compound & symmetry & functional & result \\
\hline
Sc$_2$V$_3$Sb$_4$ & P-1, triclinic & r²SCAN+rVV10 & density 6.26 g/cm³; energy above competing phases 40 meV/atom; cohesive energy 4.44 eV/atom; states at Fermi level 0.31 per eV per atom \\
Fe$_2$Ti$_8$O$_{19}$ & C2/m, monoclinic & r²SCAN+U & volume 10.4 Å³ per atom \\